tetragonal CNNbZr (P4/mmm), uniaxially strained by -1.5% along [001], zero transverse strain by CHGNet 0.3.0 (machine-learned potential) (remark: without LO-TO splitting) -> ω_max(Γ) 501 1/cm
CoFe2 (Fmmm), -3% biaxial strain in the (001) plane by DFT-PBE -> V/N 11.1 Å3/atom